Computed values

1. tetragonal Al₅PSb₄(100) slab (space group I4̄), t_film = 4.7 Å: PBEsol WF 4.23 eV
2. YbAl3B4O12 (space group R32), neutral B vacancy (site 2 of 2), 40-atom cell, from the pure elements: PET-OMat-S (machine-learned potential) ΔEf 10.26 eV
3. orthorhombic Ga₃PtHf₄ (space group Pmm2): r2SCAN electronic DOS in a window of about ±0.4 eV centered on the Fermi energy 0.521 states/eV per atom
4. Rh2Cu (space group P-3m1), neutral Cu-on-Rh antisite, 27-atom cell, Rh-rich: PBEsol ΔEf 0.04 eV
5. monoclinic Pt₃CaP (space group Pm), neutral P vacancy defect (Vac_P), relative to the pure elements, supercell of 30 atoms: HSE06 (remark: doubtful: it includes the strain energy of another functional's geometry) ΔEf 2.32 eV
6. tetragonal Ga₄Pt₃RuY₂ (space group P4̄m2), neutral Pt on the Ga site (Pt_Ga) (site 1 of 3), relative to the pure elements, supercell of 30 atoms: BEEF-vdW (remark: doubtful: it includes the strain energy of another functional's geometry) ΔEf 0.55 eV
7. trigonal CoIr(101̄0) slab (space group P3̄m1), t_film = 9.2 Å: HSE06 electronic DOS in a window of about ±0.2 eV centered on the Fermi energy 0.514 states/eV per atom, degree of spin polarisation around EF -9.64 %, largest single-site spin moment (m_max) 2.234 μ_B
8. wurtzite gallium arsenide: TASK calculated largest spacing between adjacent energy levels near the Fermi level 1.542 eV, calculated electronic gap between occupied and empty levels 1.542 eV; vs experimental value: GaAs (phase not stated): band gap = 1.43 eV (near room temperature)